Ta2NbMo3 (P4/mmm)
functional: PET-OMat-S (machine-learned potential)
remark: without LO-TO splitting
highest zone-center phonon frequency: 243 cm-1

SnSi3 (Cm), +3% biaxial strain parallel to (001)
functional: PBEsol
remark: without LO-TO splitting
highest zone-center phonon frequency: 457 cm-1

Ti3MoIr2 (Cmmm), -0.5% biaxial strain in the (001) plane
functional: HSE06
remark: without LO-TO splitting
highest zone-center phonon frequency: 313 cm-1

W6PtGa (Pm-3)
functional: PET-OMat-S (machine-learned potential)
remark: without LO-TO splitting
highest zone-center phonon frequency: 241 cm-1

Ca2SbBr (R-3m)
functional: r²SCAN
remark: without LO-TO splitting
highest zone-center phonon frequency: 210 cm-1

SrTiNb2O8 (C2/m), in the unit cell of SrGeNb2O8
functional: r²SCAN
remark: without LO-TO splitting
highest zone-center phonon frequency: 917 cm-1

CaCo2SiSb (I4mm), +2.4% biaxial strain parallel to (001)
functional: HSE06
remark: without LO-TO splitting
highest zone-center phonon frequency: 359 cm-1

CuPt (P4/mmm)
functional: r²SCAN
remark: without LO-TO splitting
highest zone-center phonon frequency: 232 cm-1